DFT results

- Nb-Pt-Cu compound NbPtCu$_{2}$ [P4/mmm]: OFR2 enthalpy of formation 0.0 eV/atom
- Hf$_{2}$CN [Pmma]: r2SCAN meta-GGA enthalpy of formation -1.4 eV/atom